{"compound": "XeF2(110) on WSe2(0001)", "method": "r2SCAN+rVV10 with HSE06 band edges", "barrier height for holes going from the film to the substrate [eV]": -2.90, "barrier height for electrons going from the substrate to the film [eV]": -0.433}